First-principles data

an isolated pair of neutral Rh and Cs atoms (lowest electronic state found) was studied in scalar-relativistic r2SCAN, where its highest occupied orbital energy (0.35 Å apart) equals -5.03 eV, its highest occupied orbital energy (0.4 Å apart) equals -4.97 eV, its highest occupied orbital energy (0.45 Å apart) equals -5.08 eV, its highest occupied orbital energy (0.5 Å apart) equals -2.66 eV, its highest occupied orbital energy (0.6 Å apart) equals -4.96 eV and its highest occupied orbital energy (0.7 Å apart) equals -3.15 eV. gaseous PH2(OEt) (name: ethoxyphosphine) was studied in ωB97M-V//ωB97X-D3(BJ), where its P 3p share of the orbital emptied by vertical ionization equals 63 %, its P 3s share of the orbital emptied by vertical ionization equals 15 %, its H 1s share of the orbital emptied by vertical ionization equals 10 %, its O 2p share of the orbital emptied by vertical ionization equals 5 % and its root-mean-square radius of the orbital emptied by vertical ionization equals 1.5 Å. Within RPBE-D3//r2SCAN+rVV10, Cl adatom on F-terminated Si(111) (one F per top-layer Si atom) (coverage 0.87 per nm²) (remark: not checked against measurements; an idealized termination; a bond of the surface opens) is found to have an adsorption energy (negative if bound) of -1.46 eV and an adsorption energy (against half a free Cl2 molecule) of -0.17 eV. Within ωB97M-V//r2SCAN+rVV10, the reaction Ba(acac)2* → Ba vacancy + Ba(acac)2(g) at a top Ba atom (originally bonded to 7 F) on BaF2(111) surface (1.48 nm² cell) (remark: not checked against measurements) is found to have a desorption energy of the etch product of 5.31 eV.